Formula & Space group & Case & Functional & Formation energy from the elements [eV atom⁻¹] \\
\hline
WTaKN₄ & #82 & - & DFT-HSE06 & -0.67 \\
MgCaP₂ & #166 & - & DFT-r2SCAN & -0.60 \\
LaSiH & #63 & - & DFT-r2SCAN & -0.81 \\
Rh₂H₃ & #115 & - & DFT-r2SCAN & 0.04 \\
Ta2BeSi & Amm2 & - & DFT-PBEsol & -0.57 \\
YSbF₆ & #6 & - & DFT-r2SCAN & -3.41 \\
ThCa₂S₃ & #164 & - & DFT-r2SCAN & -2.25 \\
Rb3TaO4 & C2 & - & DFT-r2SCAN & -2.37 \\
AlCr₄B₄ & #71 & - & DFT-r2SCAN & -0.42 \\
ScLiCs₂F₆ & #225 & - & DFT-r2SCAN & -3.56 \\
Zr₂CN₄ & #164 & - & r²SCAN+rVV10 & -1.33 \\
HgI₄ & #15 & treated as non-magnetic & r²SCAN+rVV10 & -0.13 \\